SCAN+rVV10 predicts that a neutral potassium monovacancy (VK) in RbKCaH4 [I4mm, #107] (35-atom cell) has a net spin moment of the cell of 1 μB and a largest spin moment on one atom of 0.080 μB. PET-OMat-S (machine-learned potential) gives the (11-20) face of AgAuCuSn [P3m1, #156] (6.3 Å film) a surface energy of 0.65 J/m².